compound, case, functional, Wiberg bond index of the Si–Si bond to the leaving group, IAO atomic charge at the Si centre [e], IAO charge on the leaving Si [e], Wiberg index of the Si–F bond just formed
first reaction intermediate for F⁻(aq) cleaving the Si-Si bond of SiH₂(SiH₃)-SiH₃ (a silicon cluster model), "4 further explicit waters, etchant at 1 mol/L, associative path; at this point: adduct", ωB97M-V/SMD//B3LYP-D4, 0.98, 0.42, 0.34, 0.27